Simulation summary

formula, symmetry, system, theory, remark, result
c-Si, -, "N substitutional (N_Si), charge -1, N relaxed off the site, no free-carrier scattering", PBEsol (partly with r2SCAN force constants) + T-matrix and Boltzmann transport, "the same calculation in r2SCAN missed its lab check on dopants that give free carriers; from a small supercell, whose images affect the defect strongly; sensitive to a small gap between the defect's levels", "κL at 300 K with 1 × 10¹⁷ defects/cm³ 131 W m⁻¹ K⁻¹; phonon thermal conductivity at 300 K and a defect density of 1 × 10¹⁸ cm⁻³ 126 W m⁻¹ K⁻¹; kL (300 K, defect conc. 1e19 cm⁻³) 101 W m⁻¹ K⁻¹; lattice thermal conductivity at 300 K for a defect concentration of 1 × 10²⁰ cm⁻³ 52.2 W m⁻¹ K⁻¹"
SiHBr3 adsorbed on Si-terminated hexagonal MoSi2(10-11), -, -, r2SCAN+rVV10//rev-vdW-DF2, the same calculation in rev-vdW-DF2 missed its lab check, "binding energy to the surface (negative if bound) -0.52 eV; energy of formation from HBr(g), SiH4(g) and H2(g) -2.93 eV"
interstitial H near the interface of amorphous Al2O3 on amorphous In3GaZn2O8, -, "3.6 Å into the amorphous In3GaZn2O8 from interface 2, bonded to 1 O at charge +1, bonded to 1 In + 1 Zn at charge -1", HSE06, one site in one model; shallow levels aren't counted, lowest-formation-energy charge state across the whole amorphous In3GaZn2O8 band gap 1 e
F on O's site in amorphous InGaZnO4 (cooled at 3 K/ps), -, "at an O site originally bonded to Ga at 1.85 Å, Zn at 1.97 Å, Zn at 2.14 Å, In at 2.21 Å", HISS, a learned potential made the glass; not checked against measurements; one site in one model; includes a lasting rearrangement of the glass, charge-state transition level (-/+) under the CBM -0.57 eV
a 6-atom Fe cluster on monolayer WSe2, -, "lowest form found, unreacted with the surface", PBEsol, the same calculation in r2SCAN+rVV10 missed its lab check; a much lower form may have been missed, "Eb = [n E_adatom/slab − E_cluster/slab − (n − 1) E_slab]/n 1.38 eV; reaction energy for cluster(N) → cluster(N−1) + isolated adatom, all adsorbed 2.59 eV; energy per atom relative to the bulk metal 2.15 eV; energy released per atom on forming the adsorbed cluster from free gas-phase atoms (positive if exothermic) 3.50 eV; energy required to break up into separate 3- and 3-atom clusters on the surface 3.79 eV"
CH3CH2CH3(a) → CH3CH2CH2(a) + H(a) on CoSi(100)-Co/Si, -, -, optB88-vdW//rev-vdW-DF2, the same calculation in rev-vdW-DF2 missed its lab check, activation energy from the adsorbed reactant 0.79 eV; TS energy vs. gas-phase reactant 0.25 eV
In-Ga-O in the amorphous phase (In:Ga at. ratio 1:2), -, "O atom (bonded to 1 In and 2 Ga; to 1 In and 3 Ga without the defect; 2.09 Å from the defect) at an O vacancy (charge +2; the missing O was bonded to 1 In and 2 Ga; nearest metals Ga at 2.1 Å, In at 2.1 Å, Ga at 2.2 Å, Ga at 2.6 Å and Ga at 3.4 Å)", HSE06 on r2SCAN geometries, such values missed their lab check; a learned potential made the glass; includes a lasting rearrangement of the glass, NQCC C_Q for ¹⁷O 5.91 MHz
α-cristobalite SiO2(101) with 4.9 single silanols per nm², -, "Si atom (in C3H8ClOSi; bonded to O, C and Cl, and to O of the surface) of the adsorbed product of the step O-Si(nPr)Cl2* + H2O → O-Si(nPr)Cl(OH)* + HCl (earlier: Si(nPr)Cl3 binds at O-H and loses Cl as HCl), coverage 0.61 per nm²", r2SCAN ΔSCF on r2SCAN+rVV10 geometries, "its lab check passed, but had no case like this; the product may have lower forms", "Si 2p3/2 core ionization energy (relative to the vacuum level of the surface with no adsorbate, calibrated using one experimental peak) 107.99 eV; XPS chemical shift of Si 2p3/2 from the substrate component -0.65 eV; ΔBE_initial(Si 2p3/2) vs. substrate peak -0.44 eV; relaxation contribution to the Si 2p3/2 chemical shift with respect to the substrate peak -0.21 eV"
aqueous cleavage of the Si-N bond of Si(OH)3-NH2 (a cluster model of silicon nitride) by water (helped by NH4⁺), -, "3 further explicit waters, etchant at 1 mol/L, associative path", DLPNO-CCSD(T)/CBS//B3LYP-D4 plus ωB97M-V/SMD solvation, this method missed its lab check, "free energy of the pre-reaction complex with respect to the isolated reactants at 25 °C 27.6 kJ mol⁻¹; G(TS1) − G(separated reactants) for Si–O bond formation with H transfer at 25 °C 44.4 kJ mol⁻¹; ΔG(INT1, adduct) at 25 °C relative to separated reactants 34.3 kJ mol⁻¹; TS2 free energy vs. free reactants (2 H transfers, 25 °C) 39.1 kJ mol⁻¹; ΔG of the second intermediate vs. separated reactants (adduct, 25 °C) -0.3 kJ mol⁻¹; Gibbs energy ΔG of the Si–N bond-breaking transition state TS3 at 25 °C referenced to infinitely separated reactants 13.7 kJ mol⁻¹"
bixbyite In2O3, -, "In vacancy defect (Vac_In), on the In site with 6 O neighbours at a mean 2.19 Å, net spin 1 μB at charge 0 and 0 μB at charge -1", DD-r2SCAN, "one charge is never the lowest (negative U); such barriers missed their lab check, and real ones can be far lower", classical barrier for electron capture at charge state 0 (configuration-coordinate diagram) 0.06 eV; electron capture barrier from Marcus theory (initial charge state 0) 0.06 eV
clean CoSi2(111) with the surface stacking sequence Si/Co/Si, -, "surface Co atom (bonded to 7 Si, and to O of the adsorbate; 0.5 Å below the adsorbate-free surface's top heavy atom; one of 2 alike) beside intact adsorbed O3, coverage 0.91 per nm²", RPBE ΔSCF on r2SCAN+rVV10 geometries, "its lab check passed, but had no case like this; at best metastable, as a reacted form is lower", XPS chemical shift of Co 2p3/2 from the substrate component -0.24 eV
ordered In0.125Al0.875N, "Cm, no. 8", "Bi at the In position (Bi_In), an ordered alloy, with chemical potentials relative to the elements of -0.17 eV for Bi and 0 eV for In", r2SCAN with HSE06 band edges, not checked against measurements, charge-state +2 formation energy (EF at the VB maximum) -0.28 eV; charge-state +1 formation energy (EF at the VB maximum) 1.60 eV; charge-state 0 formation energy (EF at the VB maximum) 4.33 eV; charge-state -1 formation energy (EF at the VB maximum) 9.05 eV; charge-state -2 formation energy (EF at the VB maximum) 14.05 eV; energy of defect formation with the Fermi level at the gap centre 3.87 eV
monoclinic HfO2, -, "Nb at the Hf position complexed with an O vacancy defect (Nb_Hf–Vac_O), on the O site with 3 Hf neighbours at a mean 2.08 Å, net spin 1 μB at charge +2 and 0 μB at charge +1", HSE06, a lower electronic state was found; such values missed their lab check, "E_rel (q = +2, from the q = +1 geometry) 1.02 eV; S (q = +2, from the q = +1 geometry) 37; effective harmonic phonon energy of the q = +2 potential energy curve in the +2/+1 configuration coordinate diagram 22 meV; E_rel (q = +1, from the q = +2 geometry) 1.01 eV; S (q = +1, from the q = +2 geometry) 35; effective harmonic phonon energy of the q = +1 potential energy curve in the +2/+1 configuration coordinate diagram 23 meV"
amorphous SiBCN network in which 8% of the atoms are hydrogen (simulation cell Si28B24N54C8H10), -, "one Kr atom, at one cell's lowest site, centred 3.1 Å from the nearest atom of the undisturbed glass, closest contact Kr to H 3.17 Å", PBE0-D3(BJ) on r2SCAN+rVV10 geometries, not checked against measurements; the glass is a bond-switching model; bonds of the glass change; counted from a lower form of the glass, E(host + dissolved gas) − E(host) − E(free gas) -0.29 eV
gaseous FeI(CO)2, -, name: dicarbonyliodoiron, B2GP-PLYP-D3(BJ)//ωB97X-D3(BJ), "not checked against measurements; probably a little low, as the bonds to iodine come out too short", vertical electron affinity EA_v 1.32 eV; vertical detachment energy of the anion 2.47 eV
amorphous Al2Sc, -, "melt-quenched, atoms at rest", r2SCAN + Kubo-Greenwood on PBEsol geometries, this method missed its lab check on glasses; a learned potential made the glass, residual electrical resistivity 134 μΩ cm
isolated He⁰–Re⁰ atom pair, -, lowest electronic state found, scalar-relativistic r2SCAN, -, gap from the lowest to the next electron configuration found with the atoms 0.9 Å apart 0.10 eV; gap from the lowest to the next electron configuration found with the atoms 1 Å apart 0.09 eV; gap from the lowest to the next electron configuration found with the atoms 1.1 Å apart 0.04 eV; gap from the lowest to the next electron configuration found with the atoms 1.2 Å apart 0.02 eV; gap from the lowest to the next electron configuration found with the atoms 1.3 Å apart 0.07 eV; gap from the lowest to the next electron configuration found with the atoms 1.4 Å apart 0.12 eV
F in place of one Rh atom 4.5 Å below the stepped Rh(211) surface, -, -, BEEF-vdW on rescaled rev-vdW-DF2 geometries, the same calculation in rev-vdW-DF2 missed its lab check on pure metals, ΔE for host + HF(g) → host with F replacing one Rh + ½ H2(g) + Rh(s) 3.50 eV
Al/Sc-terminated Al3Sc(111) with one Al atom 2.5 Å below the surface replaced by B, -, -, r2SCAN+rVV10 on rescaled rev-vdW-DF2 geometries, the same calculation in rev-vdW-DF2 missed its lab check on pure metals, "reaction energy of B-for-Al substitution by BH3 gas, with 3/2 H2(g) and solid Al as by-products 0.99 eV; energy change on moving the impurity to this site from an equivalent site 4.9 Å below the surface -0.15 eV"
t-phase HfO2 (P42/nmc) with 6.25% Gd (cation-site basis) and 1.56% compensating O vacancies (O-site basis), -, "clamped to the polar phase's (111) plane at -2% biaxial strain, in its own lowest orientation, one quasi-random Hf30Gd2O63 cell", r2SCAN, "the same calculation in r2SCAN+rVV10 missed its lab check; the tetragonal cell is distorted, and is tetragonal only on average; linear only in small fields", "orientationally averaged static dielectric constant, clamped cell 26.6; out-of-plane static permittivity at fixed strain, fourfold axis about 55° from the film normal 22.4; lowest eigenvalue of the clamped static dielectric tensor 18.0; intermediate principal component of the static permittivity tensor (clamped) 24.9; highest principal static k value at fixed strain 37.0"
"Mo(110), with half a layer of O in threefold hollows (2×1)", -, "F atom (bonded to C; one of 6 alike) of intact adsorbed hexafluoroacetylacetone (enol), coverage 0.89 per nm²", r2SCAN ΔSCF on r2SCAN+rVV10 geometries, "its lab check passed, but had no case like this; at best metastable, as a reacted form is lower", Fermi-referenced F 1s XPS binding energy calibrated to a single measured peak 687.46 eV
surface reaction CH2C(O)CHCO_ads → CHC(O)CHCO_ads + H_ads on single-crystal Ru(10-11), -, -, rev-vdW-DF2, this method missed its lab check, activation energy from the adsorbed reactant 0.86 eV
3C-SiC, -, "Fe interstitial (Fe_i), in the lowest form on its migration path", PBEsol, not checked against measurements, relaxation volume ΔV_rel of the 0 charge state 8.9 Å3
polar o-phase (Pca21) ZrO2 (001) film with 6 layers of metal ions and vacuum on both sides, -, "polar axis c, with 1 × (F⁻ added on the positive face and O replaced by F on the negative face) per 27 Å² cell", r2SCAN+rVV10, not checked against measurements, film-center polar displacement along the bulk polar direction divided by the bulk polar displacement 110 %; magnitude of the in-plane relative cation–anion displacement in the middle of the slab 0.009 Å; relative cation–anion displacement at the centre of the film (positive for cations shifted towards the positive surface) 0.319 Å
bare (001) face of TiSi2 in the C54 structure (Strukturbericht notation), -, "reaction Hf(NMe2)4 → Hf(NMe2)3* + NMe2* (Hf(NMe2)4 = tetrakis(dimethylamido)hafnium) at a full inhibitor layer of pyridine (bound by pyridine → C5H4N* + H*; 3.8 per nm²), 1.57 nm² cell", optB88-vdW//r2SCAN+rVV10, "not checked against measurements; an unconfirmed saddle; the inhibitors move aside, over an unknown barrier; the slab has a lower form", "ETS relative to the separated reactants 1.91 eV; ETS − EIS, with the adsorbed state as initial state (IS) 2.84 eV; ΔETS, inhibited minus uninhibited surface, each at its best site 4.61 eV"
P21/c HfO2 co-doped with 12.5% Y on the cation sublattice and 6.25% F on the anion sublattice, -, "stress-free, one quasi-random Hf28Y4O60F4 cell", LDA, not checked against measurements, energy above the polar orthorhombic phase (Pca2_1) -40.9 meV per formula unit
gas-phase reaction GaMe2Cl + HF → GaMeFCl + CH4, -, -, ωB97M(2)//PBE0-D3(BJ), not checked against measurements; the barrier from the reactants' complex may be much higher, "enthalpy of activation, ΔH‡, at T = 298 K for a single step, with separated reactants as the zero of enthalpy 39.6 kJ mol⁻¹"
a-Al2O3 (7.2 OH/nm²), -, "reaction O-[C6H15Si]* + MoCl5 → O-MoCl4* + [C6H15Si]Cl at a full inhibitor layer of butyl(dimethylamino)dimethylsilane (bound by SiMe2(nBu)(NMe2) + H* → SiC6H15* + C2H7N; 2.7 per nm²), less one molecule per cell,, 1.11 nm² cell", r2SCAN+rVV10, "not checked against measurements; from a constrained structure, not a true saddle; one patch of a glass that a learned potential made; the reference layer relaxed to a lower form; the slab has a lower form; the true top may be higher", "ETS relative to the separated reactants 0.45 eV; ETS − EIS, with the adsorbed state as initial state (IS) 1.68 eV"
bare NiAl(110), -, "C atom (bonded to O and Cr, and to Ni of the surface; one of 2 alike) of intact adsorbed Cr(CO)6, coverage 1.08 per nm²", PBEsol ΔSCF on r2SCAN+rVV10 geometries, "its lab check passed, but had no case like this; at best metastable, as a reacted form is lower", Fermi-referenced C 1s XPS binding energy calibrated to a single measured peak 285.63 eV
"amorphous multicomponent oxide with In, Ga and Zn cations in a mole ratio of 10:1:1", -, "O atom (neighbours Ga at 1.87 Å (which has 4 O), In at 2.11 Å (5 O), In at 2.22 Å (5 O)), defect-free, quenched sample 1, 1 eV broadening, energy scale calibrated to ZnO's measured peak", r2SCAN with half a core hole, not checked against measurements; a learned potential made the glass, O K-edge absorption intensity at the top of peak 1 of 3 (as a cross section) 0.95 Mb; O K-edge XAS intensity at the top of peak 2 of 3 (as a cross section) 1.17 Mb; σ_abs at the 3rd of 3 O K-edge peaks 0.61 Mb
gas-phase fragmentation of precursor ion [CF3OCHF2]⁻ (a loose complex) to product ion [CHF2OCF2]⁻ by neutral loss of F, -, parent molecule: difluoromethyl trifluoromethyl ether, ωB97M-V//ωB97X-D3(BJ), not checked against measurements, 0 K dissociation energy 3.75 eV
solid Zn(tmeda)ICl, -, "molecular crystal, space group C2/c, 4 formula units per primitive cell", PBE0-D4//rev-vdW-DF2, the same calculation in rev-vdW-DF2 missed its lab check on differences between like compounds, "static energy of sublimation ΔE_sub, phonons and molecular vibrations excluded 125.1 kJ mol⁻¹; subl. enthalpy (298 K, ΔE_static − 2RT approximation) 120.1 kJ mol⁻¹; D4 term of the sublimation energy excluding zero-point and thermal effects 83.8 kJ mol⁻¹"